Computed values

We ran HSE06 (relaxed in HSE06) on N_O in amorphous In-Ga-Zn-O (In:Ga:Zn = 1:4:1) (relative to half a molecule each of N2 and O2, electron chemical potential at the CBM, O site originally bonded to Ga at 1.88, 1.89 and 2.00 Å) (remark: a learned potential made the glass; not checked against measurements, and a related check on crystals missed; one site in one model; may include the glass's own relaxation; includes a lasting rearrangement of the glass) and found that its ΔE_f (charge +1) is 6.33 eV.
We ran transition-state theory on rev-vdW-DF2//r²SCAN+rVV10 on RuO4 adsorbed on a full inhibitor layer of trimethoxy(phenyl)silane (bound by SiPh(OMe)3 + H* → SiC8H11O2* + CH4O; 2.1 per nm²) on amorphous SiO2 with 4.1 OH per nm² (1.45 nm² cell, gas at 10 Pa) (remark: not checked against measurements; one patch of a glass that a learned potential made; the slab has a lower form; with estimated vibrations) and found that its base-10 logarithm of the equilibrium fractional coverage of the intact adsorbate at 250 °C, without reactions is -8.3.
We ran ωB97M-V//PBE0-D3(BJ) on the gas-phase reaction CF2Cl2 → CF2Cl + Cl and found that its bond dissociation enthalpy (BDE) at 298 K is 343.9 kJ mol⁻¹, its reaction Gibbs energy, Δ_rG, at T = 298 K and p = 1 bar is 299 kJ mol⁻¹, its reaction Gibbs energy, Δ_rG, at T = 500 K and p = 1 bar is 269 kJ mol⁻¹ and its reaction Gibbs energy, Δ_rG, at T = 700 K and p = 1 bar is 239 kJ mol⁻¹.
When a Zn atom (neighbours O at 1.92, 1.97, 2.01 and 2.12 Å; nearest metal Ga at 2.80 Å; 1.83 Å from the defect) at an O vacancy (charge +1; the missing O was bonded to 1 In, 1 Ga and 1 Zn; nearest metals Ga at 1.6 Å, Zn at 1.8 Å, In at 2.0 Å, Zn at 3.4 Å and In at 3.4 Å) in a-InGaZnO4 model prepared by cooling at 3 K/ps is calculated with LAK on r²SCAN geometries (remark: not checked against measurements; a learned potential made the glass; the isotropic part lacks core polarization; this form is never the stable one in HSE06), the zinc-67 isotropic hyperfine constant is 21.7 MHz, the ⁶⁷Zn hyperfine principal value (smallest in magnitude) is 19.2 MHz, the principal ⁶⁷Zn HFCC (middle in magnitude) is 20.6 MHz and the largest-magnitude principal value of the ⁶⁷Zn hyperfine tensor is 25.3 MHz.
We ran PBEsol on r²SCAN+rVV10 geometries on a vacancy of O at the 180° domain wall on (010) in polar orthorhombic (Pca21) Hf0.5Zr0.5O2 (with the tetragonal pattern reversed and the polar layers in register, which is locally Pbca, cations ordered in planes that alternate along c, charge +2, defect at (0.25, 0.75, 0.25) of the non-polar parent's cell, 3-fold O site, one defect per 53 Å² of wall, wall moving with oxygen crossing the cation plane) (remark: not checked against measurements) and found that its E_b of the pristine domain wall (same wall area) is 0.729 eV.
When an Al atom (bonded to 6 O at 1.79 to 2.18 Å; 0.8 Å into the amorphous Al2O3 from the interface) in a stack of interface model of orthorhombic HfO2(100) on a-Al2O3 is calculated with HSE06 ΔSCF (remark: atoms' shifts narrowly missed their lab check; one small model of the interface; the frozen core made Al's shifts 12% off in test molecules), the Al 2p BE shift (reference: mean peak position inside the amorphous Al2O3 film) is -0.61 eV.
We ran a collision-limit estimate on CCSD(T)//PBE0-D3(BJ) on the gas-phase reaction Hf(MeCp)I3 → Hf(MeCp)I2 + I (remark: not checked against measurements) and found that its upper-bound log10 k(p→∞) at 200 °C, with k in s⁻¹ is -20.5, its upper-bound log10 k(p→∞) at 300 °C, with k in s⁻¹ is -13.9 and its upper-bound log10 k(p→∞) at 400 °C, with k in s⁻¹ is -9.2.
We ran r²SCAN+rVV10 on the reaction GeH2(g) → GeH2* (addition to dangling bonds; the Ge atom bridges the two sites) at the two atoms of one dimer (bare Ge and bare Ge) on bare Si(001)-2×1 surface (surface supercell of 2.36 nm²) (remark: this method missed its lab check on barriers; no saddle was found) and found that its E_a from the start of the path is 0.00 eV.